| compound | case | theory | remark | result |
|---|---|---|---|---|
| F-transfer step from adsorbed Zn(C2H5)F to the Ir(111) surface, Zn(C2H5)F* → Zn(C2H5)* + F* | - | rev-vdW-DF2 | this method missed its lab check; no saddle was found on the path; the top lies below the separated reactants or products | proposed-path barrier height above the adsorbed initial state 0.12 eV; apparent activation energy along the proposed path, relative to the reactant in the gas phase -1.21 eV |
| the reaction CH3CHCH2* → CH2CHCH2* + H* on Si-terminated PtSi(011) (axes b < a < c) | - | RPBE//rev-vdW-DF2 | no saddle, as the path falls straight to the products | proposed-path barrier height above the adsorbed initial state 1.11 eV; apparent activation energy along the proposed path, relative to the reactant in the gas phase 0.01 eV |
| reaction Ru(Me-amd)2(CO)2* → Ru(Me-amd)2(CO)* + CO* on Ru/Si-terminated CsCl-type RuSi(110) | Me-amd: N,N'-dimethylacetamidinate | rev-vdW-DF2 | this method missed its lab check; no saddle, as the path falls straight to the products; the top lies below the separated reactants or products | proposed-path barrier height above the adsorbed initial state -0.08 eV; apparent activation energy along the proposed path, relative to the reactant in the gas phase -1.06 eV |
| reaction Al(iPr-amd)* → Al* + iPr-amd* on Al-terminated θ-CuAl2(001) | iPr-amd: N,N'-diisopropylacetamidinate | RPBE//rev-vdW-DF2 | no saddle, as the path falls straight to the products | proposed-path barrier height above the adsorbed initial state 0.08 eV |
| reaction Ta((CH3)3CN)* → Ta* + (CH3)3CN* on N-terminated ε-TaN(10-11) | - | rev-vdW-DF2 | this method missed its lab check; no saddle, and the path may rise further | proposed-path barrier height above the adsorbed initial state 1.06 eV |
| the reaction Al(acac)(CH3)2* → Al(acac)(CH3)* + CH3* on Mo(321) | acac: acetylacetonate | r2SCAN+rVV10//rev-vdW-DF2 | the same calculation in rev-vdW-DF2 missed its lab check; a stray imaginary mode, so a lower structure may lie near; the barrier may be far too high, as the path may not begin at the reactant's lowest pose; no saddle was found on the path | proposed-path barrier height above the adsorbed initial state 0.66 eV; apparent activation energy along the proposed path, relative to the reactant in the gas phase -3.46 eV |
| *Al(C2H5)2I → *Al(C2H5)2 + *I on the Al/Sc-terminated Al3Sc(111) facet | - | r2SCAN+rVV10//rev-vdW-DF2 | the same calculation in rev-vdW-DF2 missed its lab check; an adsorbate has partly split; no saddle, as the path falls straight to the products | proposed-path barrier height above the adsorbed initial state 0.06 eV |
| the reaction Al(CH3)Cl* → Al(CH3)* + Cl* on Al/Ni-terminated NiAl(110) | - | rev-vdW-DF2 | this method missed its lab check; no saddle was found on the path | proposed-path barrier height above the adsorbed initial state 0.40 eV |